{"compound": "Sr₂(CN₂)Cl₂", "space_group": "C2/m, monoclinic", "system": "V_Sr", "method": "HSE06 hybrid DFT", "(0/2-) transition level above the valence band [eV]": 1.68, "(0/2-) transition level below the conduction band [eV]": 3.79}
{"compound": "Sr₃Ga₄O₉", "space_group": "P1̄, triclinic", "system": "Si_Ga, Wyckoff site 2i, x = 0.25, y = 0.75, z = 0.44", "method": "DD-RSH-CAM", "(1+/0) donor level above the valence band [eV]": 6.70, "donor ionization energy (1+/0) [eV]": 0.06}
{"compound": "HgZnTe₂", "space_group": "P4̄m2, tetragonal", "system": "Te_Zn", "method": "DD-RSH-CAM", "remark": "further charges may be stable", "(2+/1+) double donor level above the valence band [eV]": 0.11, "(2+/1+) double donor level below the conduction band [eV]": 1.15, "(1+/0) donor level above the valence band [eV]": 0.32, "donor ionization energy (1+/0) [eV]": 0.93}
{"compound": "CuInZrSe₃", "space_group": "Cmcm, orthorhombic", "system": "Sn_In", "method": "r2SCAN with HSE06 band edges", "(1+/0) donor level above the valence band [eV]": 0.79, "donor ionization energy (1+/0) [eV]": 0.00}
{"compound": "Y(CN2)F", "space_group": "P21/m", "system": "interstitial Y", "method": "DD-RSH-CAM", "(3+/1+) transition level above the valence band [eV]": 3.25, "(3+/1+) transition level below the conduction band [eV]": 2.49, "(1+/0) donor level above the valence band [eV]": 4.35, "donor ionization energy (1+/0) [eV]": 1.39}
{"compound": "A-lanthanum(III) oxide", "system": "Hᵢ", "method": "PBE0", "(1+/1-) transition level above the valence band [eV]": 3.72}
{"compound": "Hg₂ZnTe₃", "space_group": "Cc, monoclinic", "system": "Al_Zn", "method": "r2SCAN+rVV10 with HSE06 band edges", "remark": "further charges may be stable", "(1+/0) donor level above the valence band [eV]": 0.66, "donor ionization energy (1+/0) [eV]": 0.00}
{"compound": "Hf3O3N2", "space_group": "Cm", "system": "N vacancy, site 2a at 0.82 0 0.06", "method": "HSE06 hybrid DFT", "remark": "further charges may be stable", "acceptor ionization energy (0/1-) [eV]": 4.27, "(0/1-) acceptor level below the conduction band [eV]": 0.27}
{"compound": "RbDyS₂", "space_group": "R3̄m, rhombohedral", "system": "Ba_Rb", "method": "HSE06 hybrid DFT", "remark": "4f levels left out", "(1+/0) donor level above the valence band [eV]": 3.13, "donor ionization energy (1+/0) [eV]": 0.06}
{"compound": "Na₂CuH₃", "space_group": "Cmce, orthorhombic", "system": "Cuᵢ", "method": "HSE06 hybrid DFT", "(1+/1-) transition level above the valence band [eV]": 2.81, "(1+/1-) transition level below the conduction band [eV]": 0.84}
{"compound": "hafnium zirconate (HfZrO₄)", "space_group": "Pc, monoclinic", "system": "Al_Hf-W_Hf, modeled as an ordered alloy", "method": "HSE06 hybrid DFT", "remark": "some electrons of Al_Hf–W_Hf(-4) may be the host's own; Al_Hf–W_Hf(-4) may not be converged; some electrons of Al_Hf–W_Hf(-5) may be the host's own; Al_Hf–W_Hf(-5) may not be converged", "(4-/5-) transition level above the valence band [eV]": 5.24, "(4-/5-) transition level below the conduction band [eV]": 0.34}
{"compound": "BaGaSnH", "space_group": "P3m1, trigonal", "system": "Ga_Sn", "method": "r2SCAN with HSE06 band edges", "acceptor ionization energy (0/1-) [eV]": 0.28, "(0/1-) acceptor level below the conduction band [eV]": 0.54}
{"compound": "orthorhombic barium difluoride", "space_group": "Pnma, orthorhombic", "system": "Hᵢ", "method": "HSE06 hybrid DFT", "(1+/1-) transition level above the valence band [eV]": 5.97, "(1+/1-) transition level below the conduction band [eV]": 3.15}
{"compound": "AgZn3GaS5", "space_group": "P1", "system": "Ni on Zn's site, site 1a at 0.01 0.79 0.41", "method": "r2SCAN with HSE06 band edges", "remark": "further charges may be stable", "(1+/0) donor level above the valence band [eV]": 0.32, "donor ionization energy (1+/0) [eV]": 2.54, "acceptor ionization energy (0/1-) [eV]": 1.92, "(0/1-) acceptor level below the conduction band [eV]": 0.93}
{"compound": "monoclinic hafnium dioxide", "system": "Ti_Hf-Y_Hf", "method": "PBE0", "acceptor ionization energy (0/1-) [eV]": 1.04, "(1-/2-) double acceptor level above the valence band [eV]": 4.44, "(2-/3-) triple acceptor level above the valence band [eV]": 5.94}
{"compound": "CaY₂O₄", "space_group": "Cmcm, orthorhombic", "system": "Hᵢ", "method": "HSE06 hybrid DFT", "(1+/1-) transition level above the valence band [eV]": 3.95, "(1+/1-) transition level below the conduction band [eV]": 0.77}